Computed values

formula, space group, case, theory, remark, result
diamond cubic Si, Fd-3m, "Mn on Si's site, net spin 4 μB at charge -1 and 5 μB at charge -2", r2SCAN, one charge would lose its carrier to a band; such values missed their lab check, "Franck–Condon relaxation energy in charge state -1 after a vertical transition from charge state -2 0.08 eV; Huang-Rhys parameter for charge state -1, from the relaxed geometry of charge state -2 4.4; ħΩ (charge -1, -1/-2 configuration coordinate) 19 meV; Franck–Condon relaxation energy in charge state -2 after a vertical transition from charge state -1 0.09 eV; Huang-Rhys parameter for charge state -2, from the relaxed geometry of charge state -1 4.7; ħΩ (charge -2, -1/-2 configuration coordinate) 19 meV"
monoclinic hafnium dioxide, "P2₁/c, #14", "Sc-H pair (Sc_Hf–Hᵢ), total magnetization (μB): 1 for q = -1, 0 for q = -2", HSE06, one charge is never the lowest (negative U); the pair isn't bound at some charges; from an extrapolated curve; such values missed their lab check, Franck–Condon relaxation energy in charge state -2 after a vertical transition from charge state -1 3.28 eV